Q: What does HSE06 give for Cs2InBr4Cl (space group I4mm)?
A: The V/N is 42.5 Å³ per atom.